Calculated properties

| compound | space group | functional | net magnetic moment [μB/atom] |
|---|---|---|---|
| cubic TaAg3S4 | P-43m | DFT (r2SCAN) | 0.0 |